Simulation summary

Pb$_{3}$SnSe$_{3}$Te (space group R3m, No. 160) (-1% biaxial strain in the (0001) plane) was studied in GFN1-xTB (tight binding), where its wavenumber of the lowest-lying optical phonon at the Brillouin zone centre (negative if imaginary) equals 42.76 cm^-1.
Zr2PdP3 (space group P-4m2) was studied in PET-MAD-S 1.6 (machine-learned potential), where its ΔE$_{f}$ equals -1.03 eV atom⁻¹.
Co$_{2}$NiIn$_{2}$ (space group R3m, No. 160) was studied in PBEsol+DMFT, where its highest long-lived on-site d-electron moment in the paramagnetic (PM) phase equals 1.460 μ_B, its maximum instantaneous local moment of a d shell equals 1.778 μ_B and its mass enhancement m*/m equals 4.711.
Within r2SCAN+D3(BJ), Mg$_{3}$Cd$_{3}$HfO$_{8}$ (space group C2/m, No. 12) is found to have an electron effective mass m* of 0.28 m₀.
Nb4Mo (space group I4/m) (+1% biaxial strain in the (001) plane, other dimensions held) was studied in HSE06 hybrid DFT, where its calculated E$_{gap}$ equals 0.00 eV.
ZrWSi (space group Pnma, No. 62) was studied in DFT (PBEsol), where its cell volume per atom equals 16.5 Å³/atom.
FeCu$_{2}$In$_{4}$ (space group I4/mmm, No. 139) was studied in r2SCAN meta-GGA (remark: not the ground state), where its ΔE$_{f}$ equals 0.10 eV atom⁻¹.
Within DFT (PBEsol), CaIn2O4 (space group Fd-3m) is found to have a wavenumber of the lowest-lying optical phonon at the Brillouin zone centre (negative if imaginary) of 90.26 cm^-1, a ⟨ε$_{∞}$⟩ of 4.074, a static refractive index n(0) averaged over directions of 2.018 and a signed birefringence (n$_{ε}$ − n$_{ω}$) of 0.000.